{"compound": "LaThW2B8", "space_group": "Amm2", "method": "DFT-LDA", "DOS within ~0.4 eV of E_F [states/eV per atom]": 0.248}
{"compound": "Pd2GeSi", "space_group": "Pmn21", "system": "(100) surface, 6.9 Å film", "method": "DFT (PBE)", "DOS within ~0.2 eV of E_F [states/eV per atom]": 0.359}